r²SCAN gives V_Ga near the interface of Al2O3 on Ga-terminated GaAs(001) (d = 3.2 Å from interface 1 on the GaAs side, upper GaAs (001) face with cation termination contacting Al2O3, 4×As coordination) (remark: one site in one model; includes a wider rearrangement of the stack; the defect moves or rebonds away from this site; not converged with the cell's size; the same calculation in HSE06 missed its lab check) a transition level above valence band of GaAs (+3/+1) of 0.00 eV and a transition level above valence band of GaAs (+1/-3) of 0.72 eV.
r²SCAN predicts that O_As at an interfacial As dangling bond with three Ga back-bonds in HfO2/GaAs(110) (1.1 Å into the GaAs from interface 2, lower (110) face of GaAs against HfO2) (remark: one site in one model; the defect moves or rebonds away from this site; includes a wider rearrangement of the stack; the same calculation in HSE06 missed its lab check) has a transition level above valence band of GaAs (0/-2) of 0.38 eV.
r²SCAN gives interstitial H near the pseudomorphic Al0.25Ga0.75As/GaAs(001) interface (5.7 Å inside GaAs from interface 1, neighbours 1 As + 1 Ga (charge +1) and 1 Ga (charge -1)) (remark: one site in one model; a metastable level in HSE06; its depth differs with its charge; the same calculation in HSE06 missed its lab check) a transition level above valence band of GaAs (0/-1) of 0.22 eV.
TASK predicts that an As vacancy near the pseudomorphic In0.5Ga0.5P/GaAs(001) interface (depth 7.7 Å in GaAs from interface 1, 4 Ga nearest neighbours) (remark: one site in one model; a metastable level in HSE06; the same calculation in HSE06 missed its lab check) has a transition level above valence band of GaAs (+1/0) of 0.66 eV and a transition level above valence band of GaAs (0/-1) of 0.57 eV.